First-principles data

| Compound | Symmetry | Method | Remark | Result |
|---|---|---|---|---|
| OsTaLiGe | F4̄3m | r2SCAN meta-GGA | - | formation energy -0.39 eV/atom |
| Zn₇Mg₆ | R3̄m | r2SCAN meta-GGA | metallic, and in good metals electrons carry most of the heat | bulk over shear modulus 1.96; longitudinal sound speed 4.87 km/s; transverse sound speed 2.68 km/s; mean sound speed 2.99 km/s; Debye temperature 345 K; minimum lattice thermal conductivity 0.86 W/(m K) |
| Y3Mg3PtSi2 | P-62m | r2SCAN meta-GGA | - | states at Fermi level with spin-orbit coupling 0.31 per eV per atom; cohesive energy with spin-orbit coupling 4.37 eV/atom |
| Al₃GaPd₄La₂ | P4̄m2 | r2SCAN meta-GGA | - | permittivity at 633 nm (ε1) -9.1; permittivity at 633 nm (ε2) 12 |
| MnCo₂NiTe₆ | R3 | r2SCAN meta-GGA | - | volume 22.3 Å³/atom |
| V2Ni9Zn | P4/mmm | r2SCAN meta-GGA | - | interband ε2 (0.5 eV) 43; interband ε2 (0.75 eV) 71; interband ε2 (1 eV) 69; interband ε2 (1.25 eV) 61; interband ε2 (1.5 eV) 63; interband ε2 (2 eV) 42 |
| AuKCO₃ | Ibca | r2SCAN meta-GGA | - | electron mass (along c) 1.1 m_e; electron mass (along b) 2.2 m_e; electron mass (along a) 4.9 m_e |
| rhodium monoxide (RhO) | P4₂/mmc | r2SCAN meta-GGA | - | electrons per atom (filled shells, Rh 4d) 7.6; band centre from the Fermi level (filled shells, Rh 4d) -2.43 eV; electrons per atom (filled shells, O 2p) 4.8; band centre from the Fermi level (filled shells, O 2p) -5.88 eV |